First-principles data

Formula  Space group  Method  Average first-shell bond length around the C site [Å]
monoclinic ordered Ta0.4Nb0.6C  C2/m  r2SCAN  2.348